r2SCAN predicts that Hf2ON2 in #12 has an energy spacing of the two uppermost valence bands of 0.00 eV.
r2SCAN+rVV10 predicts that BaLaSb2S6 in #14 has an energy spacing of the two uppermost valence bands of 0.00 eV.
r2SCAN+rVV10 predicts that Ba3Al2S6 in C2/c has an energy spacing of the two uppermost valence bands of 0.11 eV.
r2SCAN+rVV10 gives Rb3La2HoTe6 in #12 an energy spacing of the two uppermost valence bands of 0.00 eV.